monoclinic strontium metaborate (C2, no. 5) | HSE06 | bulk modulus calculated with the HSE06 hybrid functional: 72 GPa | shear modulus calculated with the HSE06 hybrid functional: 37 GPa | HSE06 Young's modulus: 95 GPa